triclinic La$_{3}$Mg$_{2}$Nb$_{3}$O$_{14}$ (P1) by r2SCAN meta-GGA → magnetic moment 0.00 μB/atom
trigonal YbBe$_{2}$P$_{2}$ (P$\bar{3}$m1) by r²SCAN+rVV10 → bulk modulus 91 GPa
cubic Ag$_{2}$ZnI$_{4}$ (Fd$\bar{3}$m) by DD-r²SCANH with spin-orbit coupling → excess of the least direct gap over the band gap by DD-r2SCANH 0.00 eV
orthorhombic BaAu (Cmcm) by r2SCAN meta-GGA → bulk modulus 33 GPa
MgZrN2 (R-3m) by HSE06 hybrid DFT → formation energy -1.48 eV/atom
rhombohedral Mg$_{3}$V$_{2}$O$_{8}$ (01$\bar{1}$2) (R$\bar{3}$m) by r2SCAN meta-GGA → surface energy 1.23 J/m2
trigonal BiSbB$_{3}$N$_{3}$ (P3) by rev-vdW-DF2 → formation energy -0.95 eV/atom
wurtzite BeO (P6$_{3}$mc), temperature: 300, grain: 20 by r2SCAN meta-GGA → lattice thermal conductivity along c at 300 K by the Boltzmann equation in r2SCAN 376.24 W/(m K) [lab value: thermal conductivity 270 W/(m K) (substrate ceramic)]
trigonal GaSiSe (P$\bar{3}$m1) by r²SCAN+D4 → formation energy -0.45 eV/atom
rhombohedral TlCu$_{3}$Re$_{6}$Te$_{3}$Se$_{3}$S$_{5}$ (R3c) by r2SCAN meta-GGA → volume 21.5 Å³/atom
monoclinic Sc$_{4}$Hf$_{2}$Si$_{6}$O$_{19}$N$_{2}$ (C2/m) by r2SCAN meta-GGA → formation energy -3.18 eV/atom
GaGe2SbTe6 (R3), temperature: 300 by Boltzmann equation in PET-MAD, on a structure that the potential relaxed and DFT didn't → mean lattice thermal conductivity at 300 K by the Boltzmann equation in a learned potential 1.03 W/(m K), lattice thermal conductivity in its best direction at 300 K by the Boltzmann equation in a learned potential 1.23 W/(m K), lattice thermal conductivity in its worst direction at 300 K by the Boltzmann equation in a learned potential 0.64 W/(m K), ratio of the best direction's lattice thermal conductivity to the worst's at 300 K by the Boltzmann equation in a learned potential 1.92, mean lattice thermal conductivity with one isotope of each element at 300 K by the Boltzmann equation in a learned potential 1.04 W/(m K), mean width of the phonons, as a share of their frequency, at 300 K by the Boltzmann equation in a learned potential 5.90 %
trigonal ZrMoTeSeS$_{2}$ (P$\bar{3}$m1), temperature: 300, bands: hse06, doping: 20 by Boltzmann transport with scattering in proportion to the density of states (r²SCAN's bands fitted to HSE06's, with spin-orbit coupling) → Seebeck coefficient with 10²⁰ electrons per cm³ at 300 K, with scattering in proportion to the density of states -138 μV/K, Seebeck coefficient with 10²⁰ holes per cm³ at 300 K, with scattering in proportion to the density of states 75 μV/K
orthorhombic NiRh$_{2}$O$_{4}$ (Imma) by r²SCAN+U → shear modulus 51 GPa, Young's modulus 142 GPa
ScTi2Ru3 (P4/mmm), (103) surface by r2SCAN meta-GGA → work function 4.32 eV
tetragonal ordered Hg$_{0.5}$Zn$_{0.5}$Se (P4$_{1}$22) by r2SCAN meta-GGA → formation energy -0.47 eV/atom